First-principles data

With HSE06, we obtain for Be-doped, O-deficient tetragonal Hf0.5Zr0.5O2 (P42/nmc) with Be on 3.12% of cation sites and compensating vacancies on 1.56% of O sites (zero external stress, random alloy modelled by one Zr16Hf15BeO63 SQS) (remark: not checked against measurements; the tetragonal cell is distorted, and is tetragonal only on average) a calculated band gap (counting any defect levels) of 5.74 eV. Calculations on the reaction HfCl3* → HfCl2* + Cl* (further dissociation; following HfCl4 → HfCl3* + Cl*; the grafted Hf is bonded to one N of the surface) on clean TiN(100) (1.16 nm² simulation cell) with transition-state theory on RPBE//r²SCAN+rVV10 (remark: not checked against measurements; a lower path may exist; its electronic state is in doubt) yield a log10 of the rate coefficient for crossing the barrier, in s⁻¹, at 100 °C of -3.6, a log10 of the rate coefficient for crossing the barrier, in s⁻¹, at 200 °C of -0.2, a log10 of the rate coefficient for crossing the barrier, in s⁻¹, at 300 °C of 2.0 and a log10 of the rate coefficient for crossing the barrier, in s⁻¹, at 400 °C of 3.5. Calculations on the etch step (*Si)GeCl3 + Cl(g) → *Si• + GeCl4(g) (Cl• breaking the last Ge-Si back bond, from the Ge side; once the site has reacted with 2 Cl2; Ge in place of the reacting Si atom) on Si(100)-(2×1) passivated with one Cl per dimer atom (two per dimer) (in-plane supercell area: 1.18 nm2) with rev-vdW-DF2//r²SCAN+rVV10 (remark: not checked against measurements; includes the strain of a crowded layer; its electronic state is in doubt; without the halogen atom's spin-orbit coupling) yield an energy change from the separated reactants to the products as adsorbed, desorption not included of -3.86 eV. Calculations on gaseous AsN (name: arsenic mononitride) with B2GP-PLYP-D3(BJ)//ωB97X-D3(BJ) (remark: not checked against measurements) yield an electron affinity at the fixed neutral geometry of -0.03 eV. With r²SCAN + T-matrix and Boltzmann transport, we obtain for Hf_{Ga} in GaAs (q = +1, defect density 1×10²⁰ cm⁻³, without phonon-carrier scattering) (remark: this method missed its lab check on dopants that give free carriers; the defect's scattering is probably a little low) a lattice thermal conductivity at 300 K with defect scattering from force-constant changes only of 27.0 W m-1 K-1. With rev-vdW-DF2 on r²SCAN+rVV10 geometries, we obtain for one CO2 molecule in compacted amorphous SiO2 (remark: not checked against measurements; the glass is a bond-switching model; in some cells a lower path may be missing) a median permeation barrier over 5 cells (highest point on the lowest-barrier path through the glass, relative to the free gas) of 2.24 eV and a migration barrier from the lowest-energy site to the highest saddle point on the most favorable path through the glass, median across 5 simulation cells of 2.24 eV. Calculations on the gas-phase ligand-exchange pathway from Ni(tmeda)Cl2 + AlH(CH3)2 to NiH(tmeda)Cl + Al(CH3)2Cl (tmeda: tetramethylethylenediamine) with ωB97X-D3(BJ) (remark: a ground state's spin is unsure) yield a ΔSr(T = 298 K, P = 1 bar) of 9.3 J/(mol K) and a zero-point energy correction to the reaction enthalpy of 0.5 kJ/mol. Calculations on BaPt2 [Fd-3m] (r²SCAN geometry) with r²SCAN with spin–orbit coupling yield a vF (Fermi-surface average) of 4.52 ×10⁵ m/s. Calculations on AsH3 on bare tetragonal rutile TiO2(110) (associative (non-dissociative) adsorption at 0.87 nm⁻²) with r²SCAN+rVV10 yield a length of the shortest adsorbate-to-surface As-Ti bond of 2.83 Å and a largest change in arsenic-hydrogen bond length on adsorption of -0.013 Å. Calculations on YNiAl3 [Pnma] (r2SCAN-relaxed structure, b < a < c) with PBEsol + Boltzmann transport with a constant relaxation time (remark: the same calculation in r2SCAN missed its lab check on Hall coefficients for a constant mean free path; a component's sign depends on the scattering that is assumed; so anisotropic that a polycrystal's value can lie far from the mean) yield an ordinary RH (B ∥ a, B → 0, 295 K) of 3.66 ×10⁻¹⁰ m³/C, an ordinary Hall coefficient for B ∥ b and ωcτ ≪ 1 at 295 K (RH < 0 for electrons) of 3.82 ×10⁻¹⁰ m³/C, a 295 K low-field ordinary Hall coefficient (B along c, electrons negative, holes positive) of 1.29 ×10⁻¹⁰ m³/C and an ordinary RH at 295 K (low-field limit, directional average, negative if electron-like) of 2.92 ×10⁻¹⁰ m³/C. Calculations on the (112) surface of NbAl3 [I4/mmm] (axes: 3.8 × 3.8 × 8.6 Å) with RPBE//rev-vdW-DF2 (remark: not checked against measurements) yield a surface formation energy of 1.54 J m-2. With r²SCAN+rVV10, we obtain for a freestanding (100)-oriented Hf0.5Zr0.5O2 thin film 8 cation layers thick, cut from the ferroelectric orthorhombic Pca2_1 phase (polar axis: c, ordering: alternate Hf and Zr planes, adsorbates: none) (remark: not checked against measurements) a cation interlayer distance d_1,2, counted from the positive polar face of 2.653 Å, a cation interlayer distance d_2,3, counted from the positive polar face of 2.643 Å, a cation interlayer distance d_3,4, counted from the positive polar face of 2.633 Å, a cation interlayer distance d_4,5, counted from the positive polar face of 2.629 Å, a cation interlayer distance d_5,6, counted from the positive polar face of 2.632 Å and a cation interlayer distance d_6,7, counted from the positive polar face of 2.644 Å.